{"compound": "(110)-oriented silicon in which every top surface atom carries one F atom", "system": "etch step (*Si)SiF3 + HF(g) → *SiH + SiF4(g) (HF breaking the last Si-Si back bond; once the site has reacted with 2 F2), in-plane cell area of 1.25 nm²", "method": "HSE06-D3(BJ)//r²SCAN+rVV10 with a ωB97M-V cluster correction", "remark": "r2SCAN+rVV10 missed its lab check on barriers; a higher saddle may lie on the way; a lower path may exist; may include the relief of strain in an etched pit", "E(TS) − E(adsorbed products) [eV]": 4.49}